First-principles data

With PBEsol on HSE06 geometries, we obtain for Al incorporated on the Hf sublattice (Al<sub>Hf</sub>) in baddeleyite-type hafnia (charge 0, spin 1/2, about C1 symmetry, nucleus: Hf with 7 O at 2.04 to 2.29 Å, 2.29 Å from the atom with the most spin) (remark: a lower, rearranged state exists; the isotropic part lacks core polarization) a ¹⁷⁷Hf Fermi contact hyperfine interaction of -12.3 MHz and a ¹⁷⁷Hf anisotropic hyperfine parameter b (A∥ = a + 2b) of -0.48 MHz.